Simulation summary

According to r²SCAN, Ti2SiO6 in C2, monoclinic (-2% uniaxial strain along [001]) has a computed minimum vertical band gap of 4.229 eV.
According to GGA-PBEsol, Cu2GaAlO4 in P-3m1, trigonal has an electron effective mass of 0.54 m_0.
According to GGA-PBEsol, BaSrSbCl in P4/mmm, tetragonal has a compression modulus of 31 GPa.
According to GGA-PBEsol, sigma-phase Ta2Al has an average volume per atom of 16.7 Å^3/atom.
At the GGA-PBEsol level, Fe3ZnC in Pm-3m, cubic shows a density of electronic states g(E) within roughly 0.2 eV on either side of the Fermi level of 0.691 states/eV per atom, a spin polarization around the Fermi energy of -70.72 %, a maximum local spin moment of 1.417 μ_B, a direction-averaged Drude plasma frequency of 2.719 eV and an orientationally averaged ρλ figure of merit of 14.21 10⁻¹⁶ Ω m².
According to GGA-PBEsol, GaAl4P5 in Imm2 (at 1.5 GPa) has a total (electronic + ionic) dielectric constant of 10.8.
According to PBE+D3(BJ), Sc2Bi2Se3 in R-3m, rhombohedral has a density of electronic states g(E) within roughly 0.2 eV on either side of the Fermi level of 1.016 states/eV per atom.
At the GGA-PBEsol level, In3PAs2 in Pmm2, orthorhombic (-2% biaxial strain in the (001) plane) (remark: without LO-TO splitting) shows a highest-frequency Γ mode without LO–TO splitting of 322 cm^-1.
According to PBEsol+D3, CaCd2As2 in P-3m1, trigonal (-1% biaxial strain in the (0001) plane) has a computed E_gap of 0.44 eV.
According to GGA-PBEsol, Na2CrFeF6 in C2/m, monoclinic (remark: doubtful: it includes the strain energy of another functional's geometry) has a ΔEf of -2.27 eV per atom.
At the PET-OMat-S (machine-learned potential) level, Ag (elemental silver) in Fm-3m, cubic shows a GH of 21.73 GPa, a Young's modulus E in the Hill approximation of 60.22 GPa, a Poisson's ratio (Hill) of 0.385, a polycrystalline longitudinal sound velocity of 3.409 km s⁻¹, a polycrystalline transverse sound velocity of 1.472 km s⁻¹ and a Debye temperature (elastic) of 189.4 K. As measured, it has a shear modulus of 29 GPa (fcc), a Young's modulus of 76 GPa (fcc, annealed), a Poisson's ratio of 0.367 (isotropic), a longitudinal speed of sound of 3.6 km/s (approximate), a transverse speed of sound of 1.61 km/s (isotropic) and a Debye temperature of 225 K (bulk).
According to SevenNet-0 (machine-learned potential), TiVCrN3 in P3m1, trigonal (remark: doubtful: it relaxed to a cell whose proportions differ from the given one's by over 8%) has a ΔEf of -1.09 eV per atom.
At the r²SCAN level, huntite-type YGa3B4O12 shows an average volume per atom of 9.7 Å^3/atom.
At the LAK level, TaWZr2Si4 in Pmmm, orthorhombic (at 2.5 GPa) shows a density of electronic states g(E) within roughly 0.2 eV on either side of the Fermi level of 0.507 states/eV per atom.
According to GGA-PBEsol, NaPb in P4/mmm, tetragonal has a compression modulus of 28 GPa.
At the MACE-MPA-0+D3(BJ) (machine-learned potential) level, Lu2GaYO6 in P-6m2, hexagonal shows an average volume per atom of 13.4 Å^3/atom.